r2SCAN+rVV10 run on amorphous SiO2 surface with 4.1 fluorine atoms per square nanometer, etch step (*O)2SiF2 + HCl(g) → (*O)SiClF2 + *OH (HCl breaking the Si-O back bond; once the site has reacted with 1 HF), 1.45 nm² slab cell, reaction at the Si with starting bonds of 1.56 and 1.57 Å to F and 1.60 and 1.60 Å to O, of which the 1.60 Å one is cleaved (remark: this method missed its lab check on barriers; one patch of a glass that a learned potential made; one site of one small amorphous model; the surface is metastable, as it has a lower form) finished: Ea (from the adsorbed state) = 1.30 eV, ΔETS vs. isolated reactants = 1.04 eV, reverse barrier = 0.90 eV, overall barrier height (largest energy of any state relative to any preceding state) = 1.30 eV
rev-vdW-DF2//r2SCAN+rVV10 run on NH2- and H-passivated Si(100)-2×1 with one of each per dimer, lined up on opposite sides of the dimer row, reaction N-H* + SiH3(NiPr2) → N-SiH3* + HNiPr2 (first ligand exchange), calculated in a cell of 1.18 square nanometers (remark: r2SCAN+rVV10 missed its lab check on barriers) finished: activation energy Ea measured from the adsorbed state = 0.74 eV, ΔETS (vs. separated reactants) = 0.30 eV, back-reaction barrier from the surface-bound products = 1.16 eV, overall kinetic barrier (largest E_later − E_earlier over all pairs of states, counting desorption) = 0.74 eV
rev-vdW-DF2//r2SCAN+rVV10 run on clean Ge(001)-2×1, reaction GeH3CH3(g) → GeH2CH3* + H* (dissociative adsorption) at neighbouring atoms of two dimers in one row (bare Ge and bare Ge), 2.56 nm² cell (remark: r2SCAN+rVV10 missed its lab check on barriers) finished: Ea from the adsorbed state = 0.64 eV, energy of the transition state above the separated reactants = 0.19 eV, reverse barrier = 1.39 eV, energetic span δE, max(Ej − Ei) with state j after state i = 0.64 eV
ωB97M-V//r2SCAN+rVV10 run on Si0.5Ge0.5(100), with OH on each dimer's Si and H on its Ge, on alternate sides of the row, etch step (*GeH)(*Si)2Si(OH) + HCl(g) → (*GeH)(*Si)SiCl(OH) + *SiH (HCl breaking the Si-Si back bond), at a site where one Si atom starts bonded to O at 1.66, Si at 2.35, Si at 2.37, Ge at 2.47 Å, 1.22 nm² cell (remark: r2SCAN+rVV10 missed its lab check on barriers; a lower path may exist; one random arrangement of the alloy) finished: Ea from the adsorbed state = 1.67 eV, ΔETS (relative to the separated reactants) = 1.25 eV, reverse barrier = 2.00 eV
HSE06-D3(BJ)//r2SCAN+rVV10 with a ωB97M-V cluster correction run on β-Si3N4(0001) bearing 6.0 NH2 groups and 6.0 NH groups per nm², reaction N-H* + Cu(dmap)2 → N-Cu(dmap)* + Hdmap (first ligand exchange; dmap = 1-dimethylamino-2-propoxo), cell cross-section 1.50 nm² parallel to the surface (remark: r2SCAN+rVV10 missed its lab check on barriers) finished: Ea from the adsorbed state = 0.98 eV, energy of the transition state above the separated reactants = 0.00 eV, reverse barrier height with respect to the products in their adsorbed state = 0.14 eV, overall kinetic barrier for reaction and desorption (largest cumulative climb between any state and a later one) = 1.55 eV